First-principles data

compound	space group	case	functional	result
La2ZnAg7	Amm2	-	PET-OMat-S (machine-learned potential)	volume 22.9 Å³/atom
1T-NbS2	-	S-site Se, 12.5% Se doping	optPBE-vdW	density of states within about 0.4 eV of the Fermi level 0.540 states/eV per atom
BaBi2O4	R-3m	sheet, 2 layers	PBEsol+D3(BJ)	theoretical band gap 2.47 eV
Hg3STe2(100) surface	Cmc21	20.0 Å slab	HSE03	theoretical smallest direct gap 0.638 eV
silver aluminum telluride (AgAlTe2)	-	slab model of the (010) surface, parent-cubic {110} orientation, with a thickness of about 9 Å	TM	electron affinity 4.07 eV
hafnium oxide (Hf4O)	C2/c	Hf-site Ta (14-fold site), site fraction 1/24	r²SCAN	lattice constant a 6.420 Å; lattice constant b 11.15 Å; lattice constant c 5.062 Å; mean distance from the doped site to its 2 nearest neighbours 2.198 Å; change in volume per atom -0.734 %
Ga5NPAs3(010) surface	Cm	7.6 Å slab	r²SCAN	electron affinity 3.73 eV
Ti7Bi	I4/mmm	neutral Ti-on-Bi antisite, 32-atom cell	r²SCAN	density of states within about 0.4 eV of the Fermi level 1.265 states/eV per atom